DFT results

Formula	Space group	Case	Theory	Computed bandgap energy [eV]
BaIrSiO6	P312	+1% uniaxial strain along [11-20]	PBEsol	0.00
Sc2Si	Cmcm	-	PBEsol	0.00
ordered Sc0.25Ga0.5Al0.25N	Amm2	-	DD-RSH-CAM	3.99
ordered SrS0.25Se0.75	R-3m	-	HSE06	3.12
Ta2Rh	I4/mcm	-	r²SCAN	0.00
ZrWGe	P-62m	on the lattice of TiWGe	r²SCAN	0.00
Ba6CoNi2Ge3	Cm	-	r²SCAN	0.00
InAl2N3	Imm2	+2.4% biaxial strain in the (001) plane	PBEsol	1.78
V3Mo2	R-3m	-2.25% uniaxial strain along [0001], other dimensions held	TM	0.00
cobalt monosilicide	Pnma	+1% uniaxial strain along [010]	HSE06	0.00
In2GaAsPSb	Cm	+3.38% shear strain between [100] and [010]	HISS	0.87
FeGa2Si	P63/mmc	-1.2% biaxial strain in the (0001) plane	HISS	0.00
Ba2Rh	P63mc	-	HSE12	0.00
AsSeCl	P3m1	-	SG4	1.11
zirconium(IV) telluride	R-3m	+1.2% uniaxial strain along [11-20]	r2SCAN+D3(BJ)	0.00
PbGe	Imm2	on the lattice of SnGe	HSE03+SOC	0.00